DFT results

Task: estimate the HSE06 on r2SCAN geometries result for an O atom (bonded to 4 In at 2.10 to 2.26 Å) (the higher in coupling of 2 such) in amorphous multicomponent oxide with In, Ga and Zn cations in a mole ratio of 10:1:1 (no defects, quench #3) (remark: such values missed their lab check; a learned potential made the glass).
Answer: quadrupole coupling C_Q of ¹⁷O 2.19 MHz

Q: What does ωB97M-V//ωB97X-D3(BJ) give for gaseous RuH4 (name: ruthenium tetrahydride)?
A: The ground-state spin multiplicity is 1.

Q: What does rev-vdW-DF2 give for *COH → *CO + *H over Ru(10-11) (remark: not checked against measurements)?
A: The reaction energy (each species adsorbed separately) is -0.59 eV.

Task: estimate the r2SCAN+rVV10//rev-vdW-DF2 result for Al(CH3)3I(ads) on Cu(111) (remark: the same calculation in rev-vdW-DF2 missed its lab check; an adsorbate has partly split).
Answer: formation energy (against Al(s), CH4(g), HI(g) and H2(g)) -0.52 eV